Computed values

[PET-OMAD-S (machine-learned potential)] In3Sc3Y2N8 (space group #35): bulk modulus = 177 GPa
[EAM (force field)] AlCuAg (space group #107): volume = 16 Å³/atom